Computed values

| crystal | symmetry | case | method | remark | result |
|---|---|---|---|---|---|
| orthorhombic Au2 Ba1 Ca2 | Cmc2$_{1}$, No. 36 | - | WC | doubtful | density of states within about 0.2 eV of the Fermi level 0.701 states/eV per atom |
| Nb2Mo3 | R-3m | (11-20) surface, 9.0 Å film | DFT-r2SCAN | - | density of states within about 0.2 eV of the Fermi level 0.722 states/eV per atom |
| orthorhombic Ag2 Ga1 Sn1 Sr1 (010) surface | Imm2, No. 44 | thickness t = 6.7 Å | vdW-DF3-opt2 | doubtful | density of states within about 0.2 eV of the Fermi level 0.446 states/eV per atom |
| orthorhombic Hf1 Ni1 Si3 (100) surface | Cmmm, No. 65 | thickness t = 7.7 Å | DFT-r2SCAN | - | density of states within about 0.2 eV of the Fermi level 0.350 states/eV per atom |
| trigonal Au1 Bi1 Sn1 (11$\bar{2}$0) surface | P3m1, No. 156 | thickness t = 10.5 Å | DFT-PBEsol | - | density of states within about 0.2 eV of the Fermi level 0.442 states/eV per atom |
| rhombohedral Ge2 Ru3 V2 (11$\bar{2}$0) surface | R3m, No. 160 | thickness t = 4.1 Å | DFT-PBEsol | - | density of states within about 0.2 eV of the Fermi level 0.895 states/eV per atom |
| rhombohedral Co1 Ni1 Pt1 Si3 (11$\bar{2}$0) surface | R3m, No. 160 | thickness t = 3.7 Å | DFT-HSE06 | doubtful: the cells may differ in a second way, such as a distortion that only some of them made, so their differences needn't come from the stated change | density of states within about 0.2 eV of the Fermi level 0.460 states/eV per atom |
| rhombohedral Ni2 Pd1 Sn4 (10$\bar{1}$1) surface | R$\bar{3}$m, No. 166 | thickness t = 10.6 Å | HISS | - | density of states within about 0.2 eV of the Fermi level 0.330 states/eV per atom |
| tetragonal Ge1 Ni5 S2 | I4/mmm, No. 139 | two-dimensional structure, 2L | r²SCAN+rVV10 | - | density of states within about 0.2 eV of the Fermi level 0.604 states/eV per atom |
| MgLaYAg | P4mm | (110) surface, 7.9 Å film | DFT-HSE06 | - | density of states within about 0.2 eV of the Fermi level 0.752 states/eV per atom |
| hexagonal Cu2 Sn3 | P6$_{3}$/mmc, No. 194 | - | BEEF-vdW | - | density of states within about 0.2 eV of the Fermi level 0.441 states/eV per atom |
| cubic In2 Pd1 | Fm$\bar{3}$m, No. 225 | - | DFT-PBEsol | - | density of states within about 0.2 eV of the Fermi level 0.374 states/eV per atom; mean Fermi velocity 11.70 10⁵ m/s; shear modulus (Hill average) 27.42 GPa; Young's modulus (Hill average) 74.76 GPa; elastic constant C11 125.0 GPa; elastic constant C12 74.21 GPa |
| Pd2AgGa | - | (110) film, about 8 Å thick, with Cu for the outermost Ag | DFT-PBEsol | doubtful | density of states within about 0.2 eV of the Fermi level 0.364 states/eV per atom |
| CrB-type LaGa (100) surface | - | thickness t = 6.7 Å | MS-PBEl | - | density of states within about 0.2 eV of the Fermi level 1.228 states/eV per atom |
| orthorhombic Nb3 Pd1 (010) surface | Cmmm, No. 65 | thickness t = 4.4 Å | DFT-PBEsol | - | density of states within about 0.2 eV of the Fermi level 0.953 states/eV per atom |
| cubic In1 Y2 Zn1 (110) surface | Fm$\bar{3}$m, No. 225 | thickness t = 7.7 Å | DFT-HSE06 | doubtful | density of states within about 0.2 eV of the Fermi level 0.587 states/eV per atom |